First-principles data

Al3Ta [I4/mmm], stoichiometric crystal, D022 structure by r2SCAN + transition-state theory with r2SCAN vibrations (remark: this method missed its lab check on diffusion in compounds; a lower path may exist) => Ea(Ta, ∥ c, 300 °C) for net transport, non-tracer 4.67 eV, base-10 logarithm of the net-transport diffusion coefficient of tantalum along [001], as distinct from its tracer value, in cm²/s at 100 °C -63.1, base-10 logarithm of the net-transport diffusion coefficient of tantalum along [001], as distinct from its tracer value, in cm²/s at 300 °C -41.0, base-10 logarithm of the net-transport diffusion coefficient of tantalum along [001], as distinct from its tracer value, in cm²/s at 400 °C -34.9, D0 of Ta for net transport (not tracer), ∥ c 1 cm²/s, ΔV* for Ta diffusion ∥ c (net transport, not tracer) 1.62 atomic volumes